First-principles data

| formula | system | theory | remark | result |
|---|---|---|---|---|
| 4-atom Ir cluster on α-cristobalite SiO2(101) at 4.9 F nm⁻² | lowest-energy geometry found, no chemical reaction with the support | HSE06+D3(BJ)//r2SCAN+rVV10 | the same calculation in r2SCAN+rVV10 missed its lab check; an atom lies within the surface; rests on an intact structure that is metastable against reacting with the surface | Eb/n relative to isolated adatoms (positive = attractive) 2.55 eV |
| supported Bi_6 cluster on bare α-Al2O3(0001) | lowest-energy geometry found, no chemical reaction with the support | GGA-PBEsol | the same calculation in r2SCAN+rVV10 missed its lab check | Eb/n relative to isolated adatoms (positive = attractive) 1.60 eV; E_detach (one atom to an isolated adatom) 2.04 eV; per-atom atomization energy of the supported cluster, to free atoms and the bare surface 2.60 eV; fragmentation energy into adsorbed clusters of 4 and 2 atoms 0.90 eV; fragmentation energy into adsorbed clusters of 3 and 3 atoms 1.27 eV |
| adsorbed Ta 3-mer on O-modified Ru(0001) (2×2 adlayer, θ = 1/4, hcp threefold sites) | lowest-energy motif found, surface reactions not excluded | RPBE | the same calculation in r2SCAN+rVV10 missed its lab check; it reacts with the surface, and a lower structure may well be missing | Eb/n relative to isolated adatoms (positive = attractive) 1.16 eV; energy per atom relative to the bulk metal -1.78 eV; per-atom atomization energy of the supported cluster, to free atoms and the bare surface 9.26 eV |
| 6-atom Cu cluster on TiN(111), with a full layer of O in the places of the next N, and H on one O in three | lowest-energy geometry found, no chemical reaction with the support | r2SCAN+rVV10 | this method missed its lab check; the intact adatom is only metastable; rests on an intact structure that is metastable against reacting with the surface; an idealized termination | Eb/n relative to isolated adatoms (positive = attractive) 1.43 eV; E_detach (one atom to an isolated adatom) 1.96 eV |
| Ir6 cluster adsorbed on clean ZrN(100) | lowest-energy geometry found, no chemical reaction with the support | GGA-PBEsol | the same calculation in r2SCAN+rVV10 missed its lab check | Eb/n relative to isolated adatoms (positive = attractive) 0.88 eV; E_detach (one atom to an isolated adatom) 0.62 eV; energy per atom relative to the bulk metal 1.31 eV; per-atom atomization energy of the supported cluster, to free atoms and the bare surface 7.06 eV; fragmentation energy into adsorbed clusters of 4 and 2 atoms 0.91 eV; fragmentation energy into adsorbed clusters of 3 and 3 atoms 1.55 eV |
| Sb4 cluster adsorbed on monolayer WSe2 | lowest-energy geometry found, no chemical reaction with the support | r2SCAN+rVV10 | this method missed its lab check | Eb/n relative to isolated adatoms (positive = attractive) 2.16 eV; E_detach (one atom to an isolated adatom) 3.59 eV; per-atom atomization energy of the supported cluster, to free atoms and the bare surface 2.41 eV; fragmentation energy into adsorbed clusters of 2 and 2 atoms 3.30 eV |
| a 4-atom Mo cluster on bare θ-TaN(0001), ending in Ta | lowest form found, unreacted with the surface | GGA-PBEsol | the same calculation in r2SCAN+rVV10 missed its lab check | Eb/n relative to isolated adatoms (positive = attractive) 0.57 eV; E_detach (one atom to an isolated adatom) 0.97 eV; energy per atom relative to the bulk metal 0.66 eV; per-atom atomization energy of the supported cluster, to free atoms and the bare surface 6.46 eV; fragmentation energy into adsorbed clusters of 2 and 2 atoms 0.49 eV |
| 4-atom Au cluster on the bare, p(2×2)-reconstructed Si(100) surface with buckled dimers | lowest-energy geometry found, no chemical reaction with the support | HSE06+D3(BJ)//r2SCAN+rVV10 | the same calculation in r2SCAN+rVV10 missed its lab check; may include a change of the surface itself; rests on an intact structure that is metastable against reacting with the surface; the program warned about an electronic state | Eb/n relative to isolated adatoms (positive = attractive) -0.01 eV |
| Sb3 on S-deficient monolayer MoS2 (freestanding, one S vacancy per 16 top S sites) | lowest-energy geometry found, no chemical reaction with the support | r2SCAN+rVV10 | this method missed its lab check; each separated part has a vacancy of its own | Eb/n relative to isolated adatoms (positive = attractive) -0.81 eV; E_detach (one atom to an isolated adatom) -0.76 eV |
| supported Rh_2 cluster on bare β-phase Si3N4(0001) | lowest-energy geometry found, no chemical reaction with the support | r2SCAN+rVV10 | this method missed its lab check; the surface is metastable, as it has a lower form | Eb/n relative to isolated adatoms (positive = attractive) 0.13 eV; E_detach (one atom to an isolated adatom) 0.26 eV; energy per atom relative to the bulk metal 0.61 eV; per-atom atomization energy of the supported cluster, to free atoms and the bare surface 5.17 eV |
| 2-atom Ag cluster on bare W-terminated WC(0001) | lowest-energy geometry found, no chemical reaction with the support | r2SCAN+rVV10 | this method missed its lab check | Eb/n relative to isolated adatoms (positive = attractive) -0.06 eV; E_detach (one atom to an isolated adatom) -0.13 eV; energy per atom relative to the bulk metal 0.13 eV; per-atom atomization energy of the supported cluster, to free atoms and the bare surface 3.05 eV |
| Al6 cluster adsorbed on clean MgO(100) | lowest-energy geometry found, no chemical reaction with the support | r2SCAN+rVV10 | this method missed its lab check | Eb/n relative to isolated adatoms (positive = attractive) 1.17 eV; energy per atom relative to the bulk metal 1.09 eV; per-atom atomization energy of the supported cluster, to free atoms and the bare surface 2.65 eV; fragmentation energy into adsorbed clusters of 4 and 2 atoms 1.09 eV; fragmentation energy into adsorbed clusters of 3 and 3 atoms 2.06 eV |